Computed values

DFT (r2SCAN) run on LaY2Co2B2N3 in #139 finished: shear modulus = 94.1 GPa, elastic modulus (E) = 240 GPa, Poisson's ratio = 0.28, crystallographic density Dx = 6.51 g/cm^3, bulk modulus (K) = 178 GPa, universal anisotropy index (5G_V/GR + KV/KR − 6) = 0.11
r2SCAN+rVV10 run on nickel palladium telluride (NiPdTe4) in #10 finished: shear modulus = 28.8 GPa, elastic modulus (E) = 74.2 GPa, Poisson's ratio = 0.29, crystallographic density Dx = 7.94 g/cm^3, bulk modulus (K) = 53.9 GPa, universal anisotropy index (5G_V/GR + KV/KR − 6) = 1.5
r2SCAN+rVV10 run on bismuth scandium sulfide (BiScS2) in #1 finished: shear modulus = 18.1 GPa, elastic modulus (E) = 48.0 GPa, Poisson's ratio = 0.33, crystallographic density Dx = 5.26 g/cm^3, bulk modulus (K) = 45.8 GPa, universal anisotropy index (5G_V/GR + KV/KR − 6) = 5.8
DFT (r2SCAN) run on Ba-Al compound Ba5Al in #123 finished: shear modulus = 7.4 GPa, elastic modulus (E) = 18.1 GPa, Poisson's ratio = 0.23, crystallographic density Dx = 3.50 g/cm^3, bulk modulus (K) = 11.2 GPa, universal anisotropy index (5G_V/GR + KV/KR − 6) = 0.07
r2SCAN+U run on yttrium vanadium fluoride (YVF5) in #15 finished: shear modulus = 35.0 GPa, elastic modulus (E) = 93.3 GPa, Poisson's ratio = 0.33, crystallographic density Dx = 3.69 g/cm^3, bulk modulus (K) = 93.2 GPa, universal anisotropy index (5G_V/GR + KV/KR − 6) = 5.6
DFT (r2SCAN) run on cobalt gallium germanide (CoGaGe) in #62 finished: shear modulus = 59.3 GPa, elastic modulus (E) = 154 GPa, Poisson's ratio = 0.30, crystallographic density Dx = 7.75 g/cm^3, bulk modulus (K) = 121 GPa, universal anisotropy index (5G_V/GR + KV/KR − 6) = 0.61
DFT (r2SCAN) run on Cr-Co-Al compound CrCoAl12 in #38 finished: shear modulus = 67.4 GPa, elastic modulus (E) = 167 GPa, Poisson's ratio = 0.24, crystallographic density Dx = 3.44 g/cm^3, bulk modulus (K) = 108 GPa, universal anisotropy index (5G_V/GR + KV/KR − 6) = 0.29
r2SCAN+U run on zinc cobalt oxide (Zn3CoO4) in #31 finished: shear modulus = 39.9 GPa, elastic modulus (E) = 110 GPa, Poisson's ratio = 0.38, crystallographic density Dx = 5.58 g/cm^3, bulk modulus (K) = 149 GPa, universal anisotropy index (5G_V/GR + KV/KR − 6) = 0.09
r2SCAN+rVV10 run on Sb4Te2Se in #166 finished: shear modulus = 20.7 GPa, elastic modulus (E) = 51.4 GPa, Poisson's ratio = 0.24, crystallographic density Dx = 6.28 g/cm^3, bulk modulus (K) = 29.1 GPa, universal anisotropy index (5G_V/GR + KV/KR − 6) = 2.3
DFT (r2SCAN) run on Zr-Zn-Al compound Zr2Zn2Al in #65 finished: shear modulus = 69.9 GPa, elastic modulus (E) = 174 GPa, Poisson's ratio = 0.24, crystallographic density Dx = 6.34 g/cm^3, bulk modulus (K) = 113 GPa, universal anisotropy index (5G_V/GR + KV/KR − 6) = 0.45
r2SCAN+rVV10 run on C13H11CoNO6 in #2 finished: shear modulus = 10.0 GPa, elastic modulus (E) = 27.1 GPa, Poisson's ratio = 0.35, crystallographic density Dx = 1.88 g/cm^3, bulk modulus (K) = 17.6 GPa, universal anisotropy index (5G_V/GR + KV/KR − 6) = 10
DFT (r2SCAN) run on Gd-In compound GdIn in #47 finished: shear modulus = 26.7 GPa, elastic modulus (E) = 69.5 GPa, Poisson's ratio = 0.30, crystallographic density Dx = 8.40 g/cm^3, bulk modulus (K) = 57.7 GPa, universal anisotropy index (5G_V/GR + KV/KR − 6) = 3.2
DFT (r2SCAN) run on V6PdAs in Pm-3 finished: shear modulus = 95.0 GPa, elastic modulus (E) = 246 GPa, Poisson's ratio = 0.30, crystallographic density Dx = 7.51 g/cm^3, bulk modulus (K) = 203 GPa, universal anisotropy index (5G_V/GR + KV/KR − 6) = 0.13
DFT (r2SCAN) run on scandium manganese boride (ScMnB4) in #55 finished: shear modulus = 204 GPa, elastic modulus (E) = 468 GPa, Poisson's ratio = 0.14, crystallographic density Dx = 4.51 g/cm^3, bulk modulus (K) = 216 GPa, universal anisotropy index (5G_V/GR + KV/KR − 6) = 0.12
r2SCAN+rVV10 run on NbSe2Cl2 in #2 finished: shear modulus = 17.3 GPa, elastic modulus (E) = 43.6 GPa, Poisson's ratio = 0.26, crystallographic density Dx = 4.49 g/cm^3, bulk modulus (K) = 23.3 GPa, universal anisotropy index (5G_V/GR + KV/KR − 6) = 5.3
DFT (r2SCAN) run on Ni8SiP2 in #71 finished: shear modulus = 77.9 GPa, elastic modulus (E) = 208 GPa, Poisson's ratio = 0.34, crystallographic density Dx = 7.90 g/cm^3, bulk modulus (K) = 214 GPa, universal anisotropy index (5G_V/GR + KV/KR − 6) = 0.36